## Sc₂SeO (space group R3̄m)
WC results
D(E) averaged from about 0.2 eV below to about 0.2 eV above EF: 0.209 states/eV per atom
mean Fermi velocity ⟨vF⟩: 2.631 10⁵ m/s

## MgZrIrCo (space group F4̄3m)
DFT (PBEsol) results
remark: without LO-TO splitting
highest phonon wavenumber at q = 0 (without LO–TO splitting): 316 cm⁻¹

## lithium metaborate (space group Cc)
DFT (r2SCAN) results
lowest zone-center optical phonon frequency (negative if imaginary): 70.21 cm⁻¹
average high-frequency dielectric constant: 2.452
static refractive index n(0) averaged over directions: 1.566

## Li2CaMgBr4Cl2 (space group P1), +2% uniaxial strain along [010], other dimensions held
GLLB-SC results
theoretical Eg (direct): 7.965 eV